According to transition-state theory on rev-vdW-DF2//r2SCAN+rVV10, bis(diethylamino)silane adsorbed on a full inhibitor layer of (dimethylamino)trimethylsilane (bound by SiMe3(NMe2) + H* → SiC3H9* + C2H7N; 0.7 per nm²) on methylated amorphous SiO2 (a model of SiOCH), with 2.8 Si-CH3 and 1.4 OH per nm² (1.45 nm² cell) (remark: not checked against measurements; one patch of a glass that a learned potential made; the slab may have a lower form; with estimated vibrations) has a log10 of the rate constant for non-dissociative desorption in s⁻¹ at 150 °C of 11.7.